Simulation summary

otherwise unpassivated Si(001)-(2×1) with Ge in the topmost layer, reaction H* + H* → H2(g) (recombinative desorption) at neighbouring atoms of two dimers in one row (Ge-H and Ge-H), 2.36 nm² supercell by r2SCAN+rVV10 => TS distance between the two H atoms that become bonded 1.06 Å, TS bond length of the shorter of the two Ge–H bonds that are cleaved 1.81 Å, transition-state interatomic distance of the Ge–H bond broken in the reaction, larger of two values 1.83 Å, lower bound on the TS imaginary frequency 1014 cm^-1
the gas-phase dissociative ionization e⁻ + SiF3I → SiF3 + I⁺ + 2 e⁻ by CCSD(T)//ωB97X-D3(BJ) (remark: not checked against measurements) => thermodynamic energy threshold E$_{thr}$ at 0 K 13.61 eV
gas-phase protolysis Ir(EtCp)(cod) + CH3OH → Ir(CH3O)(cod) + EtCpH, EtCpH: 1-ethylcyclopentadiene, cod: 1,5-cyclooctadiene by transition-state theory with Eckart tunneling on PBE0-D3(BJ)//ωB97X-D3(BJ) (remark: the same calculation in ωB97M-V missed its lab check on rates; in ωB97M-V at 300 °C it's limited by the products' separation, so only an upper bound; part of the path wasn't followed, so the barrier may be higher) => log10(k$_{∞}$/cm³ molecule⁻¹ s⁻¹) at 100 °C -34.3, log10(k$_{∞}$/cm³ molecule⁻¹ s⁻¹) at 200 °C -28.6, log10(k$_{∞}$/cm³ molecule⁻¹ s⁻¹) at 300 °C -25.0, log10(k$_{∞}$/cm³ molecule⁻¹ s⁻¹) at 400 °C -23.0
TaC (#225), one O atom captured by the C monovacancy, C vacancy creation plus O insertion beside 6 Ta, chemical potentials set by O$_{2}$ gas and pure carbon by r²SCAN (remark: not checked against measurements) => solution energy E$_{sol}$ excluding zero-point energy -2.46 eV, solution energy E$_{sol}$ including zero-point energy -2.46 eV
TiSi (#62), substitutional H (H_Si) in the off-centre configuration by RPBE (remark: not checked against measurements) => defect formation energy relative to the lowest-energy H site at the Ti-rich limit where a native defect becomes spontaneous 0.00 eV, defect formation energy relative to the lowest-energy H site at the Si-rich limit where a native defect becomes spontaneous 2.62 eV, relative formation energy of H (most stable site = 0) at chemical potentials midway between the two limits 1.02 eV
CH$_{3}$CH$_{2}$CH$_{3}$ adsorbed on Si-terminated TiSi$_{2}$(111) (Strukturbericht C54) by detailed balance with unit sticking on r2SCAN+rVV10//rev-vdW-DF2 (remark: the same calculation in rev-vdW-DF2 missed its lab check on binding energies) => common logarithm of the desorption rate coefficient k$_{des}$ in s⁻¹ at 200 °C 12.3, common logarithm of the desorption rate coefficient k$_{des}$ in s⁻¹ at 300 °C 12.6, common logarithm of the desorption rate coefficient k$_{des}$ in s⁻¹ at 400 °C 12.9
H–F pair (neutral atoms, isolated), lowest state found, referenced to the free atoms by scalar-relativistic LDA (remark: not checked against measurements) => potential energy of interaction with the atoms 0.6 Å apart 0.915 eV, potential energy of interaction with the atoms 0.7 Å apart -4.199 eV, potential energy of interaction with the atoms 0.8 Å apart -6.327 eV
amorphous form of InGaZnO$_{4}$, In atom (bonded to 6 O; 3.19 Å from the defect) at interstitial H (charge +1; as a hydroxyl; nearest metals In at 2.4 Å, In at 2.6 Å, Ga at 2.9 Å, In at 3.0 Å and Ga at 3.1 Å) by r²SCAN (remark: such values missed their lab check, which had only other elements; a learned potential made the glass) => indium-115 quadrupolar coupling C_Q -155 MHz, η$_{Q}$ 0.77
production of NH$_{2}$⁻ plus TaCl$_{4}$ by dissociative attachment of a free electron to vapor-phase TaCl$_{4}$(NH$_{2}$) by ωB97M-V//ωB97X-D3(BJ) (remark: not checked against measurements) => thermodynamic energy threshold E$_{thr}$ at 0 K 2.91 eV
AlN, vacant N site, defect charge +2, electron spin 1/2, point symmetry close to C_3v by DD-PBE0 on HSE06 geometries => total spin population on the Al atoms 0.72 electrons, total spin population on the N atoms 0.28 electrons
BF/Rh(111) adsorption system by rev-vdW-DF2 (remark: this method missed its lab check) => formation energy (gas-phase references: BH$_{3}$, HF, H$_{2}$) -3.19 eV
the gas-phase dissociative electron attachment e⁻ + SnCl2(NEt2) → SnCl2⁻ + NEt2 by ωB97M-V//ωB97X-D3(BJ) (remark: not checked against measurements) => thermodynamic energy threshold E$_{thr}$ at 0 K -0.55 eV
gaseous GeH3Et⁺, doublet, cation of: ethylgermane by ωB97X-D3(BJ) => ZPE 2.341 eV
polar orthorhombic (Pca21) Hf0.5Zr0.5O2, clamped to the polar phase's (111) plane at -3% biaxial strain, in its own lowest orientation, one quasi-random Hf16Zr16O64 cell by HSE06 on r2SCAN+rVV10 geometries (remark: not checked against measurements) => computed band gap 5.72 eV
wurtzite-structure AlN with 18.8% cation-site occupancy by hafnium and 6.25% charge-compensating metal-site vacancies, stress-free, Al$_{36}$Hf$_{9}$N$_{48}$ SQS supercell, one configuration by r²SCAN (remark: the same calculation in HSE06 missed its lab check) => computed band gap (counting any defect levels) 2.94 eV
gas-phase reaction MgCp2 + HF → MgCpF + CpH by ωB97M-V//PBE0-D3(BJ) (remark: not checked against measurements) => heat of reaction at 298 K (ΔH, negative if exothermic) -26.0 kJ mol⁻¹, reaction free energy at 298 K and 1 bar -36 kJ mol⁻¹, reaction free energy at 500 K and 1 bar -44 kJ mol⁻¹, reaction free energy at 700 K and 1 bar -51 kJ mol⁻¹
MgO, magnesium vacancies, defects of charge -2 at 1 × 10²⁰ cm⁻³, no scattering by free electrons or holes by PBEsol (partly with r2SCAN force constants) + T-matrix and Boltzmann transport (remark: the same calculation in r2SCAN missed its lab check on dopants that give free carriers; the defect's scattering is probably a little low; the change in the bonds probably reaches beyond the atoms calculated; a lower structure may have been missed; this charge state may not be the stable one) => κ$_{L}$ at 200 K 61.9 W/m·K, κ$_{L}$ at 400 K 31.8 W/m·K, κ$_{L}$ at 600 K 21.1 W/m·K
N-substituted o-HfO$_{2}$ (Pca2₁, polar) with N on 3.12% of anion sites and compensating vacancies on 1.56% of O sites, homogeneous switching, Pca2_1 → Pbcm → Pca2_1 with O crossing the cation planes, stress-free Hf$_{32}$O$_{61}$N$_{2}$ cell by r²SCAN (remark: the same calculation in r2SCAN+rVV10 missed its lab check; real films switch at far lower fields) => forward intrinsic coercive field (maximum-slope estimate from the switching path) 20.8 MV/cm, intrinsic coercive field from the maximum slope of the switching path, backward 19.9 MV/cm
TiN (#225), unsupported 1.06-nm-thick nanosheet with (100) faces, made, thickness of 5 atomic planes by r²SCAN => g(E$_{F}$), electronic density of states per atom at the Fermi level 0.416 states/(eV atom)
Si, substitutional Sc, most favourable atomic arrangement for each defect charge by DD-r2SCAN => lowest principal elastic dipole moment at charge 0 (positive sign: defect expands the lattice) 7.2 eV, intermediate eigenvalue of the elastic dipole tensor in charge state 0 (positive for lattice expansion) 8.4 eV, highest principal component of the elastic dipole tensor, P$_{max}$ (charge state 0, positive for expansion of the host) 8.4 eV
elementary step CH$_{3}$C(CH)O* + * → CH$_{3}$C(C)O* + H* on RuAl(100) with Al termination by r2SCAN+rVV10//rev-vdW-DF2 (remark: not checked against measurements) => ΔE of reaction with adsorbates at infinite separation 0.38 eV
h-BN, B-site Li by HSE => emission bandwidth at 300 K for electron capture by a center of charge 0 0.61 eV
hydroxylated wz-ZnO(0001) with a bridging OH density of 5.6 nm⁻², after HCl adsorption to 0.9 nm⁻², reaction HCl(g) → HCl(surface, split or whole), 1.08 nm² supercell by RPBE//r2SCAN+rVV10 (remark: not checked against measurements; a rebuilt layer, which a real surface needn't reach; the polar slab has an unscreened field) => average reaction energy from zero to this coverage -1.86 eV
gas-phase reaction Nb(NtBu)(NEt2)3 → Nb(NtBu)H(NEt2)2 + EtN=CHMe by PBE0-D3(BJ) (remark: not checked against measurements; the saddle lies below the separated products) => single-step barrier height in enthalpy at 298 K 168.1 kJ mol⁻¹, S$_{TS}$ − S$_{reactants}$ at 298 K and 1 bar, single step -19 J/(mol K)
OsAl (#221), one F atom captured by the Os monovacancy, fluorine with 2 Al in its first coordination shell by r²SCAN => net Bader charge of fluorine -0.93 e, volume of the F atom's Bader basin 10.5 Å³
gas-phase silylation TiCpCl3 + Si2H6 → Ti(SiH3)CpCl2 + SiH3Cl by transition-state theory with Eckart tunneling on ωB97M-V//ωB97X-D3(BJ) (remark: not checked against measurements) => log10(k$_{∞}$/cm³ molecule⁻¹ s⁻¹) at 100 °C -43.4, log10(k$_{∞}$/cm³ molecule⁻¹ s⁻¹) at 200 °C -37.6, log10(k$_{∞}$/cm³ molecule⁻¹ s⁻¹) at 300 °C -33.8, log10(k$_{∞}$/cm³ molecule⁻¹ s⁻¹) at 400 °C -31.1
SiHI$_{3}$* → SiHI$_{2}$* + I* on Cu(111) by rev-vdW-DF2 (remark: it probably has a faster way to split; a reactant or product has no intact minimum) => d(Si–I) at the transition state for the bond being cleaved 2.72 Å, imaginary frequency of the transition state (magnitude, rigid slab) 104 cm^-1, net atomic Bader charges summed over the adsorbate in the transition state -0.14 e, ZPVE correction to the forward barrier height -0.03 eV
Sb adatom on free-standing O-doped 1H-WS$_{2}$ monolayer (one upper-face S replaced by O) by RPBE on r2SCAN+rVV10 geometries (remark: not checked against measurements; assumes that the spin changes freely) => E$_{b}$(top→bottom) through the sheet, referenced to the landing site 7.76 eV, energy barrier for penetration through the sheet from below, measured from the landing site 7.80 eV
methyl-functionalized amorphous SiO$_{2}$ (model of SiOCH) with 2.8 Si-CH$_{3}$/nm² and 1.4 OH/nm², reaction toluidine → C7H8N* + H* (by N-H scission, opening one of the surface's Si-O bonds; toluidine = p-toluidine), surface cell area 1.45 nm², p = 10 Pa by transition-state theory on optB88-vdW//r2SCAN+rVV10 (remark: r2SCAN+rVV10 missed its lab check on sticking probabilities; one patch of a glass that a learned potential made; the product can fall back, so it assumes a further step that takes 1 s; the slab may have a lower form; with estimated vibrations) => log10 of the site-normalized net reaction rate in s⁻¹ at 150 °C, with competing channels neglected -18.0, log10 of the site-normalized net reaction rate in s⁻¹ at 250 °C, with competing channels neglected -17.3, log10 of the site-normalized net reaction rate in s⁻¹ at 350 °C, with competing channels neglected -17.0, log10 of the site-normalized net reaction rate in s⁻¹ at 450 °C, with competing channels neglected -16.7
amorphous HfO$_{2}$ surface with an OH density of 6.7 nm⁻², reaction [CH3S]* + Hf(NMe2)4 → NMe2* + [CH3S]Hf(NMe2)3 (Hf(NMe2)4 = tetrakis(dimethylamido)hafnium) at a full inhibitor layer of methanethiol (bound by MeSH + OH* → CH3S* + H2O; 3.3 per nm²), surface cell area 1.19 nm², p = 10 Pa by transition-state theory on HSE06-D3(BJ)//r2SCAN+rVV10 (remark: not checked against measurements; from a constrained structure, not a true saddle; one patch of a glass that a learned potential made; the products lie above the transition state; with estimated vibrations) => log10[k(250 °C)/s⁻¹] for the adsorbed precursor state reacting 5.4
the product complex of the gas-phase silylation Ta((CH3)3CN)(N(CH3)2)3 + Si2H6 → Ta((CH3)3CN)(N(CH3)2)2(SiH3) + SiH3N(CH3)2, singlet by ωB97M-V//ωB97X-D3(BJ) (remark: not checked against measurements) => H(298 K) − ΣH(free reactants, 298 K) -8.3 kJ mol⁻¹
exchange reaction SiH$_{2}$Cl$_{2}$(g) + Al(CH$_{3}$)$_{3}$(g) → SiHCl$_{2}$CH$_{3}$(g) + AlH(CH$_{3}$)$_{2}$(g) by r2SCAN-D4//ωB97X-D3(BJ) (remark: not checked against measurements) => heat of reaction ΔH at 298 K -14.9 kJ mol⁻¹